Computed values

r2SCAN gives the point defect v_Cu⁰ in Al₃CuNi₂ [P3̄m1, #164] a change of the net moment by a vacancy of 0.00 μB.

r2SCAN+rVV10 predicts that the point defect v_O⁰ in Fe₂C₇O₇S₂ [Pnma, #62] has a change of the net moment by a vacancy of 0.00 μB.

r2SCAN gives the point defect v_Cd⁰ in Cd₄Mg₁₂Se₁₅ [I4̄3m, #217] a change of the net moment by a vacancy of 0.00 μB.

r2SCAN gives the point defect v_Se⁰ in Al₅Mg₃BiLa₁₂Se₂₇ [P1, #1] a change of the net moment by a vacancy of 0.00 μB.

r2SCAN gives the point defect v_Cu⁰ in Sn₄AlCu₃Ir₂Hf₅ [Cmc2₁, #36] a change of the net moment by a vacancy of 0.00 μB.

r2SCAN gives the point defect v_N⁰ in KB₄CN₃ [Cmcm, #63] a change of the net moment by a vacancy of 1 μB.

r2SCAN gives the point defect v_Ni⁰ in Pt₃NiW₂ [Cm, #8] a change of the net moment by a vacancy of 0.00 μB.

r2SCAN+rVV10 predicts that a neutral S vacancy in Ba8CoFe3S16 [Pm] has a change of the net moment by a vacancy of 0.20 μB.

r2SCAN predicts that a neutral O vacancy in Bi3PdGe2O11 [Pnnn] has a change of the net moment by a vacancy of 1.41 μB.

r2SCAN+U predicts that the point defect v_O⁰ in NiZnNa₂O₄ [P2/c, #13] has a change of the net moment by a vacancy of 0.00 μB.

r2SCAN gives the point defect v_Ga⁰ in Ga₂IrZr₆ [P6̄2m, #189] a change of the net moment by a vacancy of 0.00 μB.

r2SCAN predicts that the point defect v_N⁰ in Nb₅Hf₁₁N₁₆ [I4mm, #107] has a change of the net moment by a vacancy of 0.00 μB.

r2SCAN+rVV10 gives the point defect v_Te⁰ in Li₆GeTe [I4₁/amd, #141] a change of the net moment by a vacancy of 0.00 μB.

r2SCAN predicts that the point defect v_N⁰ in AlTi₂HfN [Cmcm, #63] has a change of the net moment by a vacancy of 0.00 μB.

r2SCAN gives the point defect v_Se⁰ in Bi₂Sr₄Se [I4̄2d, #122] a change of the net moment by a vacancy of 0.00 μB.

r2SCAN predicts that the point defect v_O⁰ in double perovskite NbAlCa₂O₆ has a change of the net moment by a vacancy of 0.00 μB.

r2SCAN gives the point defect v_N⁰ in TiLi₂N₂ [Pmma, #51] a change of the net moment by a vacancy of 0.00 μB.

r2SCAN gives the point defect v_Mg⁰ in Al₃MgPTe₄ [P1, #1] a change of the net moment by a vacancy of 2 μB.

r2SCAN predicts that the point defect v_Cu⁰ in L12-ordered AgCu₃ has a change of the net moment by a vacancy of 0.00 μB.

LDA gives a neutral O vacancy in K5Ba3Bi4Hf4O24 [P-43m] a change of the net moment by a vacancy of 0.00 μB.

r2SCAN predicts that the point defect v_N⁰ in Zr₂PuLi₆N₆ [P3̄1m, #162] has a change of the net moment by a vacancy of 1 μB.

r2SCAN+rVV10 gives the point defect v_N⁰ in Zr₂ScN₂ [R3̄m, #166] a change of the net moment by a vacancy of -1.41 μB.

r2SCAN predicts that a neutral S vacancy in K2PdS [Cmcm] has a change of the net moment by a vacancy of 0.00 μB.

r2SCAN gives the point defect v_Ba⁰ in PtBaSb [P6₃/mmc, #194] a change of the net moment by a vacancy of 1.03 μB.

r2SCAN+rVV10 gives a neutral Cd vacancy in BaCd4Al12Se9S12 [Cmm2] a change of the net moment by a vacancy of 0.00 μB.

r2SCAN+rVV10 predicts that the point defect Va_V⁰ in VMg₂S₃ [P3̄m1, #164] has a change of the net moment by a vacancy of -4.44 μB.

r2SCAN predicts that the point defect v_C⁰ in Zr₅ScC₆ [C2/m, #12] has a change of the net moment by a vacancy of 0.92 μB.

r2SCAN predicts that the point defect v_Pt⁰ in Pt₉Mg₇ [P4/mmm, #123] has a change of the net moment by a vacancy of 0.00 μB.

r2SCAN gives the point defect v_C⁰ in Nb₄Hf₅C₆ [C2/m, #12] a change of the net moment by a vacancy of 0.00 μB.

r2SCAN predicts that a neutral O vacancy in SrLaHfIrO6 [Pc] has a change of the net moment by a vacancy of 0.00 μB.

r2SCAN+rVV10 gives the point defect v_Te⁰ in Zn₅Te₄Se [P3m1, #156] a change of the net moment by a vacancy of 0.00 μB.

r2SCAN predicts that the point defect v_Se⁰ in Cu₂SiTe₂Se [Cmc2₁, #36] has a change of the net moment by a vacancy of 0.00 μB.